DFT results

Q: What does r²SCAN give for Bi2W2O9 (bismuth tungsten oxide) (space group No. 60) (T = 300 K)?
A: The median speed (heat carriers along the worst direction) is 2.0 km/s and the median lifetime (heat carriers along the worst direction) is 9.6 ps.

Q: What does r2SCAN+rVV10 give for MgGa2Te4 (space group I-42m) (at 600 K)?
A: The median speed (heat carriers along the worst direction) is 1.3 km/s and the median lifetime (heat carriers along the worst direction) is 25 ps.